{"compound": "ZnCsP", "space_group": "P6_3/mmc", "method": "DFT (LDA)", "computed minimum vertical band gap [eV]": 0.673}
{"compound": "AgCaSi3", "space_group": "I4mm", "method": "SevenNet-0 (machine-learned potential)", "remark": "doubtful: it relaxed to a cell whose proportions differ from the given one's by over 8%; without LO-TO splitting", "ω_max(Γ) [cm⁻¹]": 381}
{"compound": "In4NSbPAs", "space_group": "Cm", "method": "MACE-MPA-0 (machine-learned potential)", "average volume per atom [Å3/atom]": 26}
{"compound": "Na2CaSbH", "space_group": "P4/mmm", "method": "PET-MAD-S 1.6 (machine-learned potential)", "remark": "without LO-TO splitting", "ω_max(Γ) [cm⁻¹]": 778}